Computed values

[r²SCAN+DMFT at 600 K with a fixed double counting] Y3Co (Pnma, #62), double counting: fixed, kelvin: 600: magnetic ions' share of the states at the poorer edge of the gap by DMFT, taken as 0 if there is no gap or a wide band sets it = 0.00 %